DFT results

- Eu8C4N7I9 in P3m1: r²SCAN+rVV10 energy separation to the next valence band of the same spin 0.00 eV, energy separation between the spin-up and spin-down valence-band maxima 2.83 eV
- Al3Zn2Mg in Immm: r2SCAN second-order elastic constant C44 25.8 GPa, second-order elastic constant C55 22.2 GPa, second-order elastic constant C66 20.9 GPa